Computed values

We ran optB88-vdW on tantalum at the zirconium position in ZrCu₅ [P6/mmm, no. 191] (1 in 6) and found that its average DOS within approximately ±0.4 eV of the Fermi level is 0.698 states/eV per atom.
We ran HSE06 on In substituting for Sn (site 2 of 3) in AuCu2Sn3 [P-3m1] (1 in 18) and found that its average DOS within approximately ±0.4 eV of the Fermi level is 0.280 states/eV per atom.
When Hg substituting for Al (site 1 of 3) in WAl5 [P6322] (1 in 30) is calculated with MS2, the average DOS within approximately ±0.4 eV of the Fermi level is 0.203 states/eV per atom.
We ran r2SCAN on nickel at the platinum position (site 2 of 2) in FePt₃ [P4/mmm, no. 123] (1 in 24) and found that its average DOS within approximately ±0.4 eV of the Fermi level is 0.699 states/eV per atom, its spin polarization around the Fermi energy is -1.38 % and its largest on-site spin moment is 3.630 μ_B.
When platinum at the iridium position (12-fold site) in Y₂HfIr₃ [P4/mmm, no. 123] (1 in 27) is calculated with HSE06 (remark: doubtful), the average DOS within approximately ±0.4 eV of the Fermi level is 0.284 states/eV per atom.
When a neutral zirconium vacancy in ZrRhNiIn [F4̄3m, no. 216] (32-atom cell) is calculated with HSEsol, the average DOS within approximately ±0.4 eV of the Fermi level is 0.603 states/eV per atom.
When Sc₁₀In₃Te₃ [P6̄2m, no. 189] is calculated with HSE06, the average DOS within approximately ±0.4 eV of the Fermi level is 0.586 states/eV per atom.
We ran HSE06 on MgAg₂AsS₄ [I4̄, no. 82] and found that its average DOS within approximately ±0.4 eV of the Fermi level is 0.293 states/eV per atom.